Simulation summary

formula, space group, system, theory, remark, result, experiment
Cu2Sc3GaO8, "R-3m, #166", "+3% biaxial strain in the (11-20) plane, other dimensions held", DFT-PBE, doubtful, density of states within about 0.4 eV of the Fermi level 0.496 states/eV per atom; spin polarisation near the Fermi level -75.35 %; energy relative to the unstrained cell 18.47 meV/atom, -
Ge5C, "I-4m2, #119", -, DFT-r2SCAN, -, volume 18.9 Å³/atom, -
cubic perovskite BaTiO3, -, +1.8% shear strain between [001] and [110], MS2, -, theoretical smallest direct gap 2.181 eV, "unstrained BaTiO3 (Pm-3m): band gap 3.41 eV (thermal gap from high-temperature equilibrium conductivity (above 600 C), conductivity minimum vs PO2)"
SnTe, "P6_3/mmc, #194", started as NiAs type, DFT-HSE06, -, theoretical band gap 0.00 eV, SnTe (Fm-3m): band gap 0.3 eV (0 K)
CdCuAl4O8, F-43m, "+2% biaxial strain in the (001) plane, other dimensions held", DFT-PBE, -, mean distance to the nearest neighbour 1.972 Å; shortest distance from Cu to its first shell of neighbours 2.061 Å; longest distance from Cu to its first shell of neighbours 2.061 Å, -
Cs4ZnCl6, "Im-3m, #229", at 4.5 GPa, PBE0@PBE, -, theoretical smallest direct gap 6.215 eV, -
Si2GeO6, "C2, #5", -1% biaxial strain in the (001) plane, vdW-DF2, -, mean electron effective mass 0.57 m_e, -
ZrSSe, -, sheet, DFT-PBE, -, electron affinity 5.79 eV, -
GeSi2N4, "Pm, #6", -1.2% biaxial strain in the (001) plane, DFT-PBEsol, -, longest distance from N to its first shell of neighbours 1.829 Å; strain normal to the (001) plane 0.945 %, -
GaSc3O6, "R3, #146", +2% biaxial strain in the (0001) plane, DFT-r2SCAN, -, "hole mass (harmonic mean over directions) 1.191 m_e; energy relative to the unstrained cell 10.39 meV/atom; mean in-plane stress, positive in tension 7.530 GPa", -
In3Al3AsSb5, "Pmm2, #25", -, DFT-r2SCAN, doubtful, mean electron effective mass 0.07 m_e, -
PbGeSi14, "P-42m, #111", -0.8% uniaxial strain along [001], DFT-PBE, -, lattice constant a 5.591 Å; lattice constant c 11.07 Å; density 3.231 g/cm³; mean distance to the nearest neighbour 2.396 Å; shortest distance from Si to its first shell of neighbours 2.371 Å; longest distance from Si to its first shell of neighbours 2.594 Å, -
KMgScN2, P-4m2, -, PET-OMAD-S+D3(BJ) (machine-learned potential), -, lowest optical phonon at the zone centre (negative if imaginary) 52.27 cm⁻¹, -
Ba3Ti2SnO9, "Pmm2, #25", +1.6% uniaxial strain along [100], DFT-HSE06, -, theoretical smallest direct gap 3.792 eV, -
GaBS2, P-6m2, -1.2% biaxial strain in the (0001) plane, rev-vdW-DF2, -, volume 16.9 Å³/atom, -
SrFe2TiO6, "P4/mmm, #123", -, DFT-PBEsol, doubtful, volume 10.1 Å³/atom, -